ordered AlP0.6As0.4 in I-4m2, neutral As vacancy, 50-atom host supercell by DFT-PBEsol => net spin moment of the cell 1 μB, largest spin moment on one atom 0.045 μB